Simulation summary

Q: What does r2SCAN+rVV10//rev-vdW-DF2 give for the dissociation SiH3N(CH3)2* → N(CH3)2* + SiH3* on the Si-terminated RhSi(011) surface (MnP structure, axis setting b < a < c) precovered with 12.6 Si atoms per nm² (slab cell with a surface area of 1.58 nm²) (remark: the same calculation in rev-vdW-DF2 missed its lab check on clean surfaces' barriers; the surface itself rearranges; the search may have missed a lower arrangement of the layer; DFT didn't follow the whole path)?
A: The activation barrier from the adsorbed reactant is 0.50 eV, the reverse activation barrier from the separately adsorbed products is 1.14 eV and the energy of the transition state relative to the gas-phase reactant is -0.48 eV.